Calculated properties

- amorphous Co70Ga20B10: DFT-r2SCAN (remark: a learned potential made the glass; some cells are partly ordered) harmonic heat capacity (100 K) 0.231 J/(g K), harmonic heat capacity (150 K) 0.311 J/(g K), harmonic heat capacity (200 K) 0.355 J/(g K), harmonic heat capacity (250 K) 0.380 J/(g K), harmonic heat capacity (300 K) 0.397 J/(g K), harmonic heat capacity (400 K) 0.415 J/(g K)
- non-crystalline Al0.66Si0.34O1.67: DFT-HSE06 (remark: a learned potential made the glass) computed gap with tail states 5.548 eV